First-principles data

An O atom (bonded to C and Al, and to Hf of the surface) of intact adsorbed AlMe2(OiPr) on fluorinated monoclinic HfO2(-111), with 18.3 F per nm² (coverage 0.76 per nm²) was studied in r²SCAN+rVV10 (remark: the surface is metastable, as it has a lower form; a bond of the surface opens), where its bond length O-C equals 1.47 Å, its bond length O-Al equals 1.93 Å, its bond length O-Hf (to the surface) equals 2.03 Å and its height above the adsorbate-free surface's top heavy atom equals 1.4 Å.